* K2Na4Be2O5 [P42/mnm], interstitial O: DD-RSH-CAM (remark: further charges may be stable) transition level above valence band (0/-2) 4.55 eV, transition level below conduction band (0/-2) 2.07 eV
* LiBa2ReN4 [P21/m], interstitial N: r2SCAN with HSE06 band edges transition level above valence band (+1/0) 1.28 eV, transition level below conduction band (+1/0) 1.54 eV, transition level above valence band (0/-1) 2.17 eV, transition level below conduction band (0/-1) 0.65 eV